the study of adsorption in HSE06+D4 (starting from r2SCAN+rVV10's structures) run on BiYS3 [P21/m], (10-1) facet finished: adsorption energy of O by HSE06+D4 = 1.28 eV, adsorption energy of S by HSE06+D4 = -0.08 eV, adsorption energy of O less that of S by HSE06+D4 = 1.36 eV
r2SCAN meta-GGA run on Au3Pd2Y3 [P-62m], (11-21) facet finished: surface energy = 1.1 J/m2
r2SCAN meta-GGA run on CeSiO4 [I41/amd], neutral vacant Si site (Va_Si), Si-rich finished: formation energy = 12.1 eV
r2SCAN meta-GGA run on NaIrB [Fmmm] finished: net magnetic moment = 0.0 μB/atom